Simulation summary

AZTS (space group #82) by r2SCAN+rVV10 => equilibrium crystal shape (ECS) elongation 1.14, Wulff shape flatness 1, average surface energy γ_avg of the Wulff particle 0.57 J m-2, E_form (5 nm NP) -0.379 eV atom⁻¹, Wulff shape sphericity Ψ 0.91, {001} Wulff area fraction 0.0 %
Dy2Rh3Si5(20-1) surface (space group #15) by r²SCAN => vacuum work function 4.13 eV